- InWO4 (space group Cmmm): r2SCAN+U modulus of rigidity 92 GPa, Young modulus 241 GPa
- Ti₂S₃ (space group #12): DFT-r2SCAN modulus of rigidity 61 GPa, Young modulus 148 GPa
- YAu₂ (space group #139): DFT-r2SCAN modulus of rigidity 39 GPa, Young modulus 105 GPa
- V3CSe (space group Cmcm): DFT-r2SCAN modulus of rigidity 79 GPa, Young modulus 189 GPa
- Hf₄Fe₃Cu (space group #123): DFT-r2SCAN modulus of rigidity 67 GPa, Young modulus 174 GPa
- Cu₃TiS₄ (space group #121): r2SCAN+rVV10 modulus of rigidity 13 GPa, Young modulus 38 GPa
- Sc5Se4 (space group I4/m): r2SCAN+rVV10 modulus of rigidity 26 GPa, Young modulus 68 GPa
- Y₄HfN₅ (space group #71): DFT-r2SCAN modulus of rigidity 142 GPa, Young modulus 340 GPa
- PtW₇Se₁₆ (space group #1): r2SCAN+rVV10 modulus of rigidity 31 GPa, Young modulus 76 GPa
- Sr₈Hg₇BeS₁₆ (space group #2): DFT-r2SCAN modulus of rigidity 7 GPa, Young modulus 19 GPa
- spinel CuInSnS₄ (space group #74): r2SCAN+rVV10 modulus of rigidity 36 GPa, Young modulus 94 GPa
- SnMoO₄ (space group #109): DFT-r2SCAN modulus of rigidity 98 GPa, Young modulus 258 GPa
- Sc₄ZrN₄ (space group #87): DFT-r2SCAN modulus of rigidity 125 GPa, Young modulus 303 GPa
- G-phase Zr₆Co₁₆Ge₇: DFT-r2SCAN modulus of rigidity 102 GPa, Young modulus 256 GPa
- Mg₃Nb₂O₈ (space group #15): DFT-r2SCAN modulus of rigidity 78 GPa, Young modulus 196 GPa
- Dy6MoO12 (space group R-3): DFT-r2SCAN modulus of rigidity 73 GPa, Young modulus 189 GPa